DFT results

crystal & symmetry & method & Drude plasma energy [eV] & rms electron speed at E$_F$ [×10⁶ m/s] & Fermi-level density of states g(E$_F$) summed over spin [per eV per atom] & electron-phonon coupling strength & transport EPC parameter & phonon energy at 50% of the integrated transport EPC strength λ$_{tr}$ [meV] \\
\hline
Co$_3$Y$_3$Si$_7$ & Amm2 & DFT (r2SCAN) & 3.4 & 0.41 & 0.44 & 0.81 & 0.87 & 11 \\